amorphous SiO2 with 4.1 OH per nm², reaction O-[C3H9Si]* + HfCp2Cl2 → O-Hf(C5H5)2Cl* + [C3H9Si]Cl (HfCp2Cl2 = dichlorobis(cyclopentadienyl)hafnium) at a full inhibitor layer of (dimethylamino)trimethylsilane (bound by SiMe3(NMe2) + H* → SiC3H9* + C2H7N; 2.8 per nm²), less one molecule per cell,, 1.45 nm² cell; r²SCAN+rVV10 (remark: one patch of a glass that a learned potential made; the slab has a lower form); qB(reacting O, TS) from Bader charge analysis -1.57 e; qB(reacting Si, TS) from Bader charge analysis 2.85 e; qB(reacting Hf, TS) from Bader charge analysis 2.28 e; qB(reacting Cl, TS) from Bader charge analysis -0.69 e